Q: What does LAK on r2SCAN geometries give for a Zn atom (bonded to 4 O at 1.96 to 2.13 Å) in InGaZnO₄ (amorphous, quench rate = 3 K/ps) (pristine structure from quench run 3) (remark: such values missed their lab check; a learned potential made the glass)?
A: The C_Q (e²qQ/h) of ⁶⁷Zn is 27.1 MHz.